DFT results

According to PBEsol, SnRh2Np2 (P4/mbm) has a total magnetic moment per atom of 1.3 μB per atom.

According to HLE17, NbNaS2 (P-6m2) has an effective mass of electrons of 0.74 m_e.

According to GFN1-xTB (tight binding), AlPd8 (I4/mmm) (under 3 GPa) has a volume per atom of 15 Å³ per atom.

At the PET-MAD-S 1.6 (machine-learned potential) level, Zn2Zr5C3 (R-3m) shows an elastic stiffness c44 of 46.11 GPa, a Poisson's ratio (Voigt–Reuss–Hill average) of 0.262, an aggregate compressional wave velocity V_P of 5.847 km/s, a polycrystalline shear wave velocity of 3.321 km/s and a Debye temperature Θ_D from the average sound velocity of 435.3 K.

According to LDA, Ni3Tl2Se4 (Fmmm) (sheared by +2.4% between the [010] and [100] axes) (remark: doubtful: the gap is so narrow that the bands may be crossed or inverted) has a calculated VBM–CBM gap of 0.0 eV.

At the LDA level, Hg3SnSe2Te2 (Cmm2) (remark: doubtful: it relaxed to a cell whose proportions differ from the given one's by over 8%) shows a formation energy per atom of -0.2 eV per atom.

According to HSE06, OsSrF6 (R-3m) has a maximum local spin moment of 1.238 μB.

At the r2SCAN0 level, Bi2Ge3O9 (P63/m) shows a calculated VBM–CBM gap of 5.5 eV.